compound, space group, system, theory, result
potassium tetrafluoromanganate(III) (KMnF4), P21/c, "(010)-oriented surface, 11.5 Å thick", DFT-HSE06, surface energy 0.28 J/m²
SnSi4CGe4, I-4m2, "phosphorus at the carbon position, sublattice concentration 1/5", DFT-HSE06, substitution energy -3.30 eV
WFe4Zn, F-43m, "cobalt at the iron position, sublattice concentration 1/16", DFT-r2SCAN, substitution energy -0.14 eV
Cd2HgZn2Se5, R3m, "(11-20) surface, 6.3 Å film", DFT-PBEsol, surface energy 0.33 J/m²